Computed values

Ca2InMg3 [R-3m, No. 166], Cd atom occupying a Mg lattice site, sublattice concentration 1/12 / PBEsol / energy of substitution -0.39 eV
Ge2HfSn [R3m, No. 160], In atom occupying a Hf lattice site, sublattice concentration 1/7 / revPBE (remark: doubtful: it includes the strain energy of another functional's geometry) / energy of substitution -0.15 eV
orthorhombic PdSi, Al atom occupying a Si lattice site, sublattice concentration 1/16 / PET-OMAD-S (machine-learned potential) / energy of substitution -0.55 eV
HfZrTi2Si8 [Cm], V substituting for Ti, 1 in 4 / PBEsol / energy of substitution 1.05 eV
In3GaSe3S [P3m1], As substituting for S, 1 in 4 / PBE+D3(BJ) / energy of substitution 1.78 eV
Li2Si [R-3m, No. 166], Ge atom occupying a Si lattice site, sublattice concentration 1/8 / r2SCAN / energy of substitution -0.37 eV
AlBN2 [Cm, No. 8], O atom occupying a N lattice site (4-fold site), sublattice concentration 1/16 / LAK (remark: doubtful: it includes the strain energy of another functional's geometry) / energy of substitution 0.47 eV
N3Nb2Ta [P-6m2, No. 187], W atom occupying a Ta lattice site, sublattice concentration 1/4 / PBE (remark: doubtful: it includes the strain energy of another functional's geometry) / energy of substitution 1.57 eV